First-principles data

We ran r²SCAN on Al3In5 (space group Amm2) (remark: doubtful: the cell and its end members may not have kept one structure) and found that its energy of mixing from Al and In in the P63/mmc structure is 178.6 meV/atom.